Simulation summary

V_Si near the nitrided SiO2/4H-SiC interface on the polar faces (0.6 Å into the 4H-SiC from interface 1, the Si face, (0001), of 4H-SiC against nitrided SiO2, at a site bonded to 3 C + 1 N) was studied in HSE06 (remark: one site in one model; a broken-symmetry spin state; this method missed its lab check), where its effective correlation energy U (charge -2) equals 0.93 eV.